DFT results

We ran scalar-relativistic ωB97M-V on an isolated pair of neutral H and Ba atoms (lowest electronic state found, classical scattering by the repulsive part of the potential, by centre-of-mass energy) (remark: not checked against measurements) and found that its transport cross section at 100 eV is 1.41 Å², its transport cross section at 300 eV is 0.629 Å², its transport cross section at 1000 eV is 0.224 Å² and its transport cross section at 3000 eV is 0.0729 Å².
We ran scalar-relativistic ωB97M-V on an isolated pair of neutral S and Sn atoms (lowest electronic state found, classical scattering by the repulsive part of the potential, by centre-of-mass energy) (remark: not checked against measurements) and found that its transport cross section at 100 eV is 4.14 Å², its transport cross section at 300 eV is 2.49 Å², its transport cross section at 1000 eV is 1.31 Å² and its transport cross section at 3000 eV is 0.631 Å².